First-principles data

- tetragonal Ni<sub>7</sub>Be<sub>4</sub>Zn<sub>2</sub>Si (P4/mmm): DFT-r2SCAN ρ<sub>ph</sub>(300 K) along the best-conducting direction (r2SCAN) 7.75 micro-ohm cm, ρ<sub>max</sub>/ρ<sub>min</sub> over crystal directions in r2SCAN 1.25, electron-phonon resistivity at 77 K in the Ziman approximation 0.94 micro-ohm cm, phonon-limited (1/ρ)(dρ/dT) at T = 300 K from r2SCAN 0.402 % per K, electron transport lifetime τ<sub>tr</sub> at 300 K (Drude model, r2SCAN) 22.7 fs, unscreened plasma frequency ω<sub>p</sub> from the r²SCAN functional 5.10 eV